DFT results

Nb3Hf4C7 [C2/m, no. 12] by rev-vdW-DF2 -> density of electronic states g(E) within roughly 0.4 eV on either side of the Fermi level 0.281 states/eV per atom
Pd3Al [I4/mcm], Pb substituting for Al, 1 in 8 by DFT-PBEsol -> density of electronic states g(E) within roughly 0.4 eV on either side of the Fermi level 0.577 states/eV per atom
Zn5CuHf6 [C2/m, no. 12] by optB88-vdW -> density of electronic states g(E) within roughly 0.4 eV on either side of the Fermi level 0.712 states/eV per atom
Ga3Mn2 [P4/m, no. 83] by DFT-r2SCAN -> density of electronic states g(E) within roughly 0.4 eV on either side of the Fermi level 0.439 states/eV per atom, spin polarization near EF -14.62 %, largest atomic spin magnetic moment 3.333 μB
HfSi2 [C2/c] by r2SCAN+rVV10 -> density of electronic states g(E) within roughly 0.4 eV on either side of the Fermi level 0.238 states/eV per atom
Ba6AgN [R-3], neutral C interstitial, 32-atom cell by DFT-PBEsol -> density of electronic states g(E) within roughly 0.4 eV on either side of the Fermi level 1.129 states/eV per atom
Rh7In3 [P-1], neutral In vacancy (next to 12 Rh), 30-atom cell by SG4 -> density of electronic states g(E) within roughly 0.4 eV on either side of the Fermi level 1.218 states/eV per atom
MoTa7 [C2/m, no. 12] by DFT (LDA) -> density of electronic states g(E) within roughly 0.4 eV on either side of the Fermi level 1.188 states/eV per atom
B20 AlPt by HSE12s -> density of electronic states g(E) within roughly 0.4 eV on either side of the Fermi level 0.196 states/eV per atom
PtLa6Se5 [C2/m, no. 12], Sr dopant on a La site (site 1 of 2), substituted fraction x = 1/18 by DFT-r2SCAN -> density of electronic states g(E) within roughly 0.4 eV on either side of the Fermi level 0.611 states/eV per atom
InPdPtY [P6_3mc, no. 186], Sr dopant on an Y site, substituted fraction x = 1/8 by DFT-r2SCAN -> density of electronic states g(E) within roughly 0.4 eV on either side of the Fermi level 0.501 states/eV per atom
Ti2C [P-62m] by WC -> density of electronic states g(E) within roughly 0.4 eV on either side of the Fermi level 0.718 states/eV per atom
Zr5Ge3N [P63/mcm], neutral Zr-on-Ge antisite, 36-atom cell by DFT-HSE06 -> density of electronic states g(E) within roughly 0.4 eV on either side of the Fermi level 0.384 states/eV per atom
PdErAsP [P4/nmm, no. 129] by WC -> density of electronic states g(E) within roughly 0.4 eV on either side of the Fermi level 2.696 states/eV per atom, spin polarization near EF -76.46 %, largest atomic spin magnetic moment 2.493 μB
In3Pd4Mg2 [P-3m1, no. 164], neutral missing In atom (14-fold site), periodic cell with 36 atoms by r2SCAN-L -> density of electronic states g(E) within roughly 0.4 eV on either side of the Fermi level 0.369 states/eV per atom
Co2WSiGe [Cmcm] by BEEF-vdW -> density of electronic states g(E) within roughly 0.4 eV on either side of the Fermi level 0.813 states/eV per atom, shear modulus (VRH average) 43.92 GPa, modulus of elasticity (Hill average) 123.0 GPa, highest zone-center phonon frequency of the computed cell 488.6 cm-1, νH 0.400, vL (polycrystal) 5.072 km s⁻¹